PET-OMat-S (machine-learned potential) predicts that cubic dicobalt phosphide (Fm$\bar{3}$m, no. 225) (in the unit cell of Ir$_2$P) has a longitudinal sound velocity v$_l$ (polycrystalline) of 4.385 km/s, a polycrystalline shear wave velocity of 2.683 km/s and a Debye temperature derived from elastic moduli of 361.1 K.

r2SCAN+D4 predicts that tetragonal MgLa$_2$O$_4$ (I4/mmm, no. 139) (+0.75% [110]/[001] shear strain) has an electron band mass of 0.55 m0.